monoclinic scandium tantalate (C2/m), (001) face, 6.5 Å film by PBE → electron affinity 2.67 eV
3R-tungsten disulphide, isolated sheet, 2 layers by LDA (remark: doubtful) → electron affinity 4.13 eV
tetragonal Re2CrMoO12 (I4/mmm) by PBE+U → mean density of states in a window of roughly ±0.4 eV centred on EF 0.242 states/eV per atom
trigonal CuSb2GaSe5 (P3m1), isolated sheet, 1 layer by PBE+D3(BJ) → energy of cleavage 0.43 J m-2
ZrTiN2 (R-3m), (11-20) surface, 6.2 Å film by LDA (remark: doubtful) → mean density of states in a window of roughly ±0.2 eV centred on EF 0.525 states/eV per atom
hcp Y (P63/mmc), (11-20) surface, 10.8 Å film by PBEsol → surface formation energy 1.11 J m-2
orthorhombic SnGeS2 (Pmc21), isolated sheet, 4 layers by r2SCAN+rVV10 (remark: doubtful) → IP 5.19 eV
half-Heusler ScNiSb (F-43m), (110) face, 8.5 Å film by PBEsol → IP 3.90 eV
WC-type MoN (P-6m2), (11-20) surface, 7.2 Å film by PET-OMAD-S (machine-learned potential) → surface formation energy 2.11 J m-2
orthorhombic Pt4Ag4Mg3Pb (Pmm2) by LDA → Mg–neighbour distance averaged over the 16 closest atoms 3.142 Å
WMoO6 (Pmn21) by HSE06@PBE → computed bandgap energy 2.84 eV
monoclinic niobium oxide diiodide (C2), isolated sheet, 1 layer by HSE06@PBE → IP 5.51 eV
orthorhombic TaW6 (Fmmm) by SevenNet-0 (machine-learned potential) (remark: without LO-TO splitting) → ω_max(Γ) 159 1/cm
baddeleyite (zirconium oxide), (001) face, 10.6 Å film by PBEsol → electron affinity 3.28 eV [experimental value: ZrO2 (phase not stated): electron affinity = 2.4 eV]
YScO3 (R3c), (11-20) surface, 5.5 Å film by PBEsol → IP 5.98 eV
diamond (carbon) by LDA → longitudinal wave velocity of the polycrystalline aggregate 18.15 km s⁻¹, transverse acoustic velocity vT in polycrystalline form 12.25 km s⁻¹, Debye temperature derived from elastic moduli 2250 K [experimental value: longitudinal speed of sound = 17.5 km/s (diamond), transverse speed of sound = 12.304 km/s (cubic, 0 K), Debye temperature = 2230 K (diamond, low-temperature value)]
rhombohedral TaNbCN (R3m), (11-20) face, 7.8 Å film by PBE → mean density of states in a window of roughly ±0.2 eV centred on EF 0.403 states/eV per atom
rhombohedral Sn3PtS7Se (R3m), neutral vacant S site (site 3 of 3), 24-atom cell by PBE → computed widest gap in the density of states around EF 0.355 eV, computed HOMO-LUMO energy gap ΔEHL 0.355 eV
delta-tungsten mononitride (P-6m2), (11-20) face, 10.0 Å film by PBE → surface formation energy 1.65 J m-2
tetragonal Na6SbPS8 (P-4) by PBE → mean electronic dielectric constant ε∞ 4.381, orientationally averaged refractive index in the long-wavelength limit 2.093
tetragonal PbBi (P4/mmm), (110) face, 5.0 Å film by PBEsol → vacuum work function 3.50 eV
orthorhombic LiZrNbCu (Pmm2), (010) face, 19.5 Å film by LDA (remark: doubtful: it includes the strain energy of another functional's geometry) → surface formation energy 1.72 J m-2
trigonal MgZn5O6 (P3m1), Cl substituting for O (site 2 of 6), 1 in 18 by PBE → computed widest gap in the density of states around EF 0.809 eV, computed HOMO-LUMO energy gap ΔEHL 0.000 eV
rhombohedral CdSnSeTe (R3m), (11-20) face, 8.5 Å film by LDA → electron affinity 4.14 eV